Calculated properties

| Formula | System | Method | Result |
|---|---|---|---|
| gaseous GeF4(NMe3)⁻ | doublet, anion of: tetrafluoro(trimethylamine)germanium | ωB97X-D3(BJ) | shortest centre–ligand Ge–F bond distance 1.785 Å; maximum centre-to-ligand Ge–F distance 1.865 Å; Ge-N internuclear distance 2.627 Å; min ∠F-Ge-F 93 degrees; widest F–Ge–F angle 166 degrees; smallest ∠(F–Ge–N) 79 degrees |
| gaseous GeF4(PH3)⁻ | doublet, in loosely held pieces, anion of: tetrafluoro(phosphine)germanium | ωB97X-D3(BJ) | shortest Ge–F distance 1.772 Å; Ge-P internuclear distance 4.134 Å |
| gaseous GeF4(NH3)⁻ | doublet, in loosely held pieces, anion of: amminetetrafluorogermanium | ωB97X-D3(BJ) | shortest Ge–F distance 1.773 Å; Ge-N internuclear distance 3.757 Å |